the reaction CO* → C* + O* on Si-terminated TaSi2(10-12) precovered with 5.9 O per nm² (slab cell with a surface area of 1.53 nm²) was studied in rev-vdW-DF2 (remark: this method missed its lab check on clean surfaces' barriers; the barrier may be too high, as the path starts above the reactants' lowest state; the surface itself rearranges; any barrier to entering the layer is left out), where its energy of the activated complex relative to the reactant in the gas phase equals -0.12 eV.
Palladium diffusing by the vacancy mechanism in zirconium(III) nitride (ZrN) (space group #225) (replacing nitrogen, with a nitrogen-site vacancy as its partner) was studied in optB86b-vdW on r²SCAN geometries (remark: the same calculation in r2SCAN missed its lab check), where its activation energy of diffusion at a fixed vacancy concentration equals 3.38 eV.
Within HSE06 hybrid DFT, N on Si's site with added H near the interface of Si3N4 on Si(001) (9.0 Å into the Si from interface 2) (remark: one site in one model; the passivant doesn't stay bonded at the defect; not checked against measurements) is found to have a passivation energy relative to H2 molecules (negative if exothermic) with the Fermi level at Si midgap of -0.73 eV.
An O atom (bonded to 3 In and 1 Ga; 3.77 Å from the defect) at an O vacancy holding two H (charge 0; as two H on metals; the missing O was bonded to 3 In; nearest metals In at 1.9 Å, In at 2.1 Å, In at 2.3 Å, In at 3.1 Å and Ga at 3.4 Å) in amorphous In-Ga-Zn oxide (In:Ga:Zn = 2:1:1) was studied in LAK on r²SCAN geometries (remark: such values missed their lab check; a learned potential made the glass), where its ¹⁷O quadrupole coupling C_Q (eQV_zz/h) equals 1.66 MHz.
An O atom (bonded to 2 In and 1 Ga; 2.96 Å from the defect) at an O vacancy holding one H (charge -1; as H on metal; the missing O was bonded to 3 In and 1 Zn; nearest metals In at 1.9 Å, Zn at 2.2 Å, In at 2.3 Å, In at 2.5 Å and Ga at 3.2 Å) in a-InGaZnO (In:Ga:Zn = 4:1:1) was studied in HSE06 on r²SCAN geometries (remark: such values missed their lab check; a learned potential made the glass; it may ionize in a larger cell; metals trap two of the electrons, and in HSE06 such forms are almost never as stable as charge +1), where its ¹⁷O quadrupole coupling C_Q (eQV_zz/h) equals 5.16 MHz.
Hydrogen substituting for phosphorus in c-boron monophosphide (1E20 defects/cm3, defect charge -1 e, 1 unpaired e⁻, H relaxed away from the ideal site, free-carrier scattering not included) was studied in HSE06 (partly with r²SCAN force constants) + T-matrix and Boltzmann transport (remark: the same calculation in r2SCAN missed its lab check on dopants that give free carriers; leaves out scattering by the defect's spin or reorientation; from a small supercell, whose images affect the defect strongly), where its lattice thermal conductivity at 300 K with a boundary scattering length of 20 nm equals 25.3 W/mK, its lattice thermal conductivity at 300 K with a boundary scattering length of 100 nm equals 52.1 W/mK and its lattice thermal conductivity at 300 K with a boundary scattering length of 1000 nm equals 90.3 W/mK.
Within rev-vdW-DF2, SiH2I on the Si-terminated (112) surface of tetragonal WSi2 bearing 4.0 N(CH3)2 species per nm² (slab cell with a surface area of 1.24 nm²) (remark: this method missed its lab check on clean surfaces; an adsorbed state may be short-lived) is found to have a ΔE_ads relative to the clean surface (positive = weaker adsorption) of 0.53 eV.
Within rev-vdW-DF2, adsorbed NiCl on NiSi(111) (mixed Ni/Si termination, H precoverage 2.6 nm⁻²) (slab cell with a surface area of 1.16 nm²) (remark: the layer rearranges into a higher form than its reference, and a lower one may exist) is found to have a shortest Ni–Si bond length between adsorbate and surface of 2.23 angstrom, a shortest nickel-nickel bond from adsorbate to surface of 2.50 angstrom, a shortest Cl–Si bond length between adsorbate and surface of 2.22 angstrom and a length of the Ni–Cl bond in the adsorbed state of 2.31 angstrom.